DFT results

cubic Rb$_{2}$KAlF$_{6}$ (Fm$\bar{3}$m, #225), substitutional Hg impurity at the K site (HgK), 1 out of 4
functional: PBEsol
cell spin magnetic moment: 0.999 Bohr magnetons
largest atomic spin magnetic moment: 0.467 Bohr magnetons